Simulation summary

When the aqueous equilibrium [TeOF2(OH)3]⁻ ⇌ [TeO2F2(OH)2]²⁻ + H⁺ is calculated with DLPNO-CCSD(T)/CBS//B3LYP-D4 plus ωB97M-V/SMD solvation with no outer waters and a literature proton hydration energy (remark: the same calculation in ωB97M-V/SMD missed its lab check; the method's mean absolute error on like measurements is 4.4 log units), the ionisation constant pKa at 25 °C is 12.7.
We ran PBE0-D3(BJ)/SMD//B3LYP-D4 with no outer waters and a literature proton hydration energy on the aqueous deprotonation step [Co(C$_{6}$H$_{5}$O$_{7}$)(H$_{2}$O)$_{3}$]⁻ → [Co(C$_{6}$H$_{5}$O$_{7}$)(OH)(H$_{2}$O)$_{2}$]²⁻ + H⁺ (ligand, in any protonation state: citrate) (remark: the same calculation in ωB97M-V/SMD missed its lab check; the method's mean absolute error on like measurements is 4.1 log units) and found that its ionisation constant pKa at 25 °C is 15.6.
We ran ωB97M-V/C-PCM//B3LYP-D4 with no outer waters and a literature proton hydration energy on the aqueous deprotonation with ligand loss [Co(C$_{5}$H$_{7}$O$_{2}$)(H$_{2}$O)$_{4}$]⁺ → [Co(C$_{5}$H$_{7}$O$_{2}$)(OH)(H$_{2}$O)$_{2}$] + H$_{2}$O + H⁺ (ligand, in any protonation state: acetylacetonate) (remark: the same calculation in ωB97M-V/SMD missed its lab check) and found that its ionisation constant pKa at 25 °C is 9.9.
When the aqueous equilibrium [AgCl(H2O)2] ⇌ [AgCl(OH)]⁻ + H2O + H⁺ is calculated with ωB97M-V/SMD//B3LYP-D4 with no outer waters and a literature proton hydration energy (remark: this method missed its lab check; the method's mean absolute error on like measurements is 4.1 log units), the ionisation constant pKa at 25 °C is 10.5 and the standard Gibbs free energy change for the reaction at 25 °C is 60.1 kJ mol⁻¹.
We ran ωB97M-V/C-PCM//B3LYP-D4 with no outer waters and a literature proton hydration energy on the aqueous deprotonation step [TaCl$_{2}$(OH)$_{4}$]⁻ → [TaOCl$_{2}$(OH)$_{3}$]²⁻ + H⁺ (remark: the same calculation in ωB97M-V/SMD missed its lab check) and found that its ionisation constant pKa at 25 °C is 5.4.
When the acid ionization reaction HSO$_{4}$⁻(aq) ⇌ H⁺(aq) + SO$_{4}$²⁻(aq) (ligand, in any protonation state: sulfate) is calculated with ωB97M-V/SMD//B3LYP-D4 with no outer waters and a literature proton hydration energy (remark: this method missed its lab check; the method's mean absolute error on like measurements is 3.0 log units), the ionisation constant pKa at 25 °C is 6.0 and the standard Gibbs free energy change for the reaction at 25 °C is 34.2 kJ mol⁻¹.
We ran ωB97M-V/C-PCM//B3LYP-D4 with no outer waters and a literature proton hydration energy on the aqueous acid–base equilibrium [GeF$_{2}$(OH)$_{2}$(H$_{2}$O)$_{2}$] ⇌ [GeF$_{2}$(OH)$_{3}$]⁻ + H⁺ + H$_{2}$O (remark: the same calculation in ωB97M-V/SMD missed its lab check) and found that its ionisation constant pKa at 25 °C is -6.8.
When the reaction [Cu(OH)3(H2O)](aq) ⇌ [Cu(OH)4]⁻(aq) + H⁺(aq) is calculated with LC-ωPBE-D3(BJ)/SMD//B3LYP-D4 with no outer waters and a literature proton hydration energy (remark: the same calculation in ωB97M-V/SMD missed its lab check; the method's mean absolute error on like measurements is 4.1 log units), the ionisation constant pKa at 25 °C is 4.3.